alpha-germanium, pair made of a F interstitial defect and Sb at a substitutional site, at the measured lattice, charge 0, atom: Sb with 1 F at 2.31 Å and 4 Ge at 2.62 to 2.63 Å, part of the defect by HSE06 ΔSCF on r2SCAN geometries (remark: such values missed their lab check, which had only other elements; one k-point can split like atoms by about 0.3 eV) → Sb 3d core-level binding energy shift relative to substitutional Sb on the Ge site in charge state +1 -0.29 eV